{"formula": "aqueous acid attack by H3O⁺ on cluster-modeled low-k organosilicate (Si(OSiH3)2(OH)-CH3) with hydrolytic Si-C bond rupture", "case": "3 extra explicit H2O, [etchant] = 1 M, dissociative mechanism", "xc": "PBE0-D3(BJ)/SMD//B3LYP-D4", "remark": "this method missed its lab check; probably too high, as the hydronium must stay beside the bond", "Gibbs energy of the reactant complex relative to the separated reactants (25 °C) [kJ/mol]": 32.5, "Gibbs energy of the first transition state relative to the separated reactants (Si-C breaks and 3 H transfers, 25 °C) [kJ/mol]": 185.7, "Gibbs energy of the first intermediate relative to the separated reactants (with the bond broken and nothing in its place, 25 °C) [kJ/mol]": 175.6, "Gibbs energy of the second intermediate relative to the separated reactants (with the bond whole, 25 °C) [kJ/mol]": 185.2, "Gibbs energy of the product complex relative to the separated reactants (25 °C) [kJ/mol]": -42.7}
{"formula": "Si2H6* → SiH3SiH2* + H* on Mo(111)", "xc": "r²SCAN+rVV10//rev-vdW-DF2", "remark": "the same calculation in rev-vdW-DF2 missed its lab check; it probably has a faster way to split", "activation barrier from the adsorbed reactant [eV]": 0.06, "energy of the transition state relative to the gas-phase reactant [eV]": -2.24}